DFT results

When the reaction O-H* + MoCl5 → O-MoCl4* + HCl (with that O pulled off the surface) on hydroxylated (-111) surface of monoclinic HfO2 with terminal and bridging OH coverages of 2.3 and 2.3 nm⁻², respectively (lateral cell area: 1.31 nm²) is calculated with r2SCAN+rVV10 (remark: other bonds change too), the newly formed Mo-O bond length in the product is 1.68 Å. We ran r2SCAN+rVV10 on the reaction MoCl5 → MoCl4* + Cl* (opening one of the surface's Si-O bonds) on (101) face of α-cristobalite (SiO2) bearing 4.9 chlorine atoms per square nanometer (lateral cell area: 1.63 nm²) and found that its newly formed Mo-O bond length in the product is 1.83 Å and its newly formed Cl-Si bond length in the product is 2.02 Å. When the reaction O-H* + MoCl5 → O-MoCl4* + HCl on rutile SnO2(110) with 4.7 nm⁻² terminal OH and 4.7 nm⁻² bridging OH (lateral cell area: 1.29 nm²) is calculated with r2SCAN+rVV10 (remark: other bonds change too; sensitive to the slab's thickness), the newly formed Mo-O bond length in the product is 1.72 Å.